First-principles data

a-SiO2 surface at a coverage of 4.1 OH/nm², band of the Si-O stretch of OH bonded to Si (the 2nd highest in wavenumber of 3 such; one mode per cell) at the reacting site after the step (O)2Hf(NEtMe)2* + H2O → (O)2Hf(NEtMe)(OH)* + HNEtMe (earlier: Hf(NEtMe)4 binds at O-H and loses NEtMe as HNEtMe, then the grafted group loses NEtMe as HNEtMe to another O-H), cell area 1.5 nm² / r²SCAN+rVV10 (remark: one small patch, and a learned potential made the glass; the product may have lower forms) / average length of the stretching bonds: 1.595 Å / Cartesian spring constant between the bonded atoms along the internuclear axis: 31.6 eV/Å² / contribution of the assigned motion to the band: 76 %
silicon (111) surface terminated with one OH group per outermost atom, band of the O-H stretch of hydrogen-bonded OH bonded to Si (one mode per cell) at the reacting site after the step O-H* + HfCl4 → O-HfCl3* + HCl, cell area 1.2 nm² / r²SCAN+rVV10 (remark: an idealized termination; the product may have lower forms) / average length of the stretching bonds: 0.974 Å / Cartesian spring constant between the bonded atoms along the internuclear axis: 43.8 eV/Å² / H-bond length d(H···Cl): 2.30 Å